Crystal  Space group  Case  Functional  Remark  Result  experimental value
Hf3TaS5Te3  P3m1, No. 156  -  optB88-vdW  -  density of states within about 0.4 eV of the Fermi energy 0.351 states/eV per atom  -
La5Cd2Sn  I4/mcm, No. 140  -1.2% (001) biaxial strain  r2SCAN+D3(BJ)-ATM+SOC  -  density of states within about 0.4 eV of the Fermi energy 1.195 states/eV per atom  -
Zr5Bi4  P6_3/mcm, No. 193  -  rVV10  -  density of states within about 0.4 eV of the Fermi energy 0.691 states/eV per atom  -
CaPd5AlGa  Cmcm  -  DFT-PBEsol  -  density of states within about 0.4 eV of the Fermi energy 0.342 states/eV per atom; energy relative to the I4mm ordering -0.041 meV atom⁻¹  -
Y12AlSn3  P4/mmm, No. 123  -  TM  -  density of states within about 0.4 eV of the Fermi energy 1.318 states/eV per atom  -
VSeTe  P-3m1, No. 164  -  r2SCAN+D3(BJ)  -  density of states within about 0.4 eV of the Fermi energy 0.337 states/eV per atom; degree of spin polarisation around E_F 24.72 %; largest atomic spin magnetic moment 1.259 Bohr magnetons  -
Nb5WC3N3  P3m1, No. 156  -  BLYP  -  density of states within about 0.4 eV of the Fermi energy 0.389 states/eV per atom  -
Co3Ni3GeSi5  Pmm2  -  DFT-r2SCAN  -  density of states within about 0.4 eV of the Fermi energy 0.286 states/eV per atom; degree of spin polarisation around E_F -29.92 %; largest atomic spin magnetic moment 0.675 Bohr magnetons  -
HfCuPb  Pnma, No. 62  +2% (100) biaxial strain  MS-B86bl  -  density of states within about 0.4 eV of the Fermi energy 0.519 states/eV per atom  -
TaNb2MoS8  P-6m2, No. 187  +1.5% uniaxial deformation along [1-100]  vdW-DF-cx  -  density of states within about 0.4 eV of the Fermi energy 0.538 states/eV per atom  -
W3MoCu2Co10  P4/mmm, No. 123  P = 7.5 GPa  DFT-PBEsol  -  density of states within about 0.4 eV of the Fermi energy 0.990 states/eV per atom; degree of spin polarisation around E_F -8.21 %  -
Ba2SrScTi2O9  P-3m1  -  DFT-PBEsol  -  density of states within about 0.4 eV of the Fermi energy 0.503 states/eV per atom  -
manganese mononitride (MnN)  I4/mmm, No. 139  +2% (100) biaxial strain, out-of-plane dimension fixed  DFT-r2SCAN  -  density of states within about 0.4 eV of the Fermi energy 0.301 states/eV per atom; largest atomic spin magnetic moment 3.546 Bohr magnetons; energy relative to the unstrained structure 11.58 meV atom⁻¹; average in-plane stress (σ_xx + σ_yy)/2 (tensile > 0) 9.582 GPa  unstrained MnN (θ, tetragonally distorted rocksalt, I4/mmm): ordered moment 3.3 μB (for Mn, 298 K, neutron powder diffraction)
ZrAuIn  P4_2/mmc, No. 131  -  DFT-r2SCAN  -  density of states within about 0.4 eV of the Fermi energy 0.591 states/eV per atom; energy relative to the F-43m ordering 323.5 meV atom⁻¹  -
Cr3GaC2  P63/mmc  +1% uniaxial strain along [11-20]  DFT-PBEsol  -  density of states within about 0.4 eV of the Fermi energy 0.981 states/eV per atom; degree of spin polarisation around E_F 6.58 %; largest atomic spin magnetic moment 0.690 Bohr magnetons; energy relative to the unstrained structure 0.809 meV atom⁻¹; uniaxial stress σ (positive in tension) 2.550 GPa  -
Nb3VPt8  Immm, No. 71  -  DFT-HSE06  -  density of states within about 0.4 eV of the Fermi energy 0.348 states/eV per atom  -
HfMo3Se2Te6  P3m1, No. 156  -  vdW-DF-cx  -  density of states within about 0.4 eV of the Fermi energy 0.250 states/eV per atom  -
germanium ditelluride (GeTe2)  P2_1/c, No. 14  -  rev-vdW-DF2  -  density of states within about 0.4 eV of the Fermi energy 0.319 states/eV per atom  -
TaMnIr2  Pmmm, No. 47  +0.75% (001) biaxial strain  DFT-r2SCAN  not the ground state  density of states within about 0.4 eV of the Fermi energy 0.595 states/eV per atom; degree of spin polarisation around E_F 0.47 %; largest atomic spin magnetic moment 3.174 Bohr magnetons  -
Sc2Mo2BC2  P1, No. 1  -  rVV10  -  density of states within about 0.4 eV of the Fermi energy 0.488 states/eV per atom  -
FePdB2  Imma, No. 74  opposite spins on successive (110) layers  DFT-PBEsol  -  density of states within about 0.4 eV of the Fermi energy 0.549 states/eV per atom; largest atomic spin magnetic moment 0.806 Bohr magnetons; ΔE relative to the FM-initialized calculation 8.98 meV per Fe atom  -
W2O5  C2/c  -1% biaxial strain in the (001) plane  DFT-PBEsol  -  density of states within about 0.4 eV of the Fermi energy 0.297 states/eV per atom; energy relative to the unstrained structure 2.769 meV atom⁻¹; average in-plane stress (σ_xx + σ_yy)/2 (tensile > 0) -3.511 GPa  -
TiCoNiAl  P4_2/mmc, No. 131  -  optB86b-vdW  -  density of states within about 0.4 eV of the Fermi energy 0.815 states/eV per atom  -
In2BiS4  Imma  +4.5% uniaxial strain along [010], other dimensions held  DFT-PBEsol  doubtful: the average over energy may be far from the value at the Fermi level itself, and can even change the other way  density of states within about 0.4 eV of the Fermi energy 0.260 states/eV per atom  -
Ag2InSeS2  Cc, No. 9  +3% (001) biaxial strain  DFT-PBEsol  doubtful: the average over energy may be far from the value at the Fermi level itself, and can even change the other way  density of states within about 0.4 eV of the Fermi energy 0.465 states/eV per atom  -
Pd4NiAuIn6  I4/mmm, No. 139  -  MS-PBEl  -  density of states within about 0.4 eV of the Fermi energy 0.308 states/eV per atom  -
Y4Au4SiGe3  Cm, No. 8  -1.2% (010) biaxial strain  DFT-PBEsol  -  density of states within about 0.4 eV of the Fermi energy 0.321 states/eV per atom; energy relative to the unstrained structure 2.980 meV atom⁻¹; average in-plane stress (σ_xx + σ_yy)/2 (tensile > 0) -2.054 GPa  -
Ti3C2As  P6_3/mmc, No. 194  -1% (10-10) biaxial strain  DFT-r2SCAN  -  density of states within about 0.4 eV of the Fermi energy 0.403 states/eV per atom; energy relative to the unstrained structure 2.097 meV atom⁻¹; average in-plane stress (σ_xx + σ_yy)/2 (tensile > 0) -3.075 GPa  -
Sn2SbTeSe3  C2  -  DFT-r2SCAN  -  density of states within about 0.4 eV of the Fermi energy 0.323 states/eV per atom  -
Au4In3Sn3Sb2  R3m  -  DFT-HSE06  -  density of states within about 0.4 eV of the Fermi energy 0.376 states/eV per atom  -
Ru2Ir9Co  P4/mmm, No. 123  -  DFT-r2SCAN  -  density of states within about 0.4 eV of the Fermi energy 0.898 states/eV per atom; degree of spin polarisation around E_F -2.41 %  -
MoNbS4  Amm2  -  rVV10  -  density of states within about 0.4 eV of the Fermi energy 0.394 states/eV per atom  -